formula, case, theory, remark, (0/+2) level's depth below the conduction band minimum [eV], (0/+2) level relative to the valence band maximum [eV]
peroxide O-O bond arising from self-trapping of holes (net charge +2) in the amorphous InGaZnO4 network, "on atoms within a few Å of an O site at the top of the valence band, originally bonded to Zn at 1.91 Å, In at 2.04 Å, In at 2.10 Å", HSE06, "a learned potential made the glass; not checked against measurements, and a related check on crystals missed; one site in one model", 1.55, 0.92